First-principles data

| crystal | symmetry | system | method | result |
|---|---|---|---|---|
| BaScO3 | Pm-3m | - | LDA (VWN) | density of states within about 0.2 eV of the Fermi energy 1.090 states/eV per atom |
| V2BC | Amm2 | on the lattice of Ti2BC | DFT-r2SCAN | density of states within about 0.2 eV of the Fermi energy 0.596 states/eV per atom; average Fermi velocity 3.508 10⁵ m/s |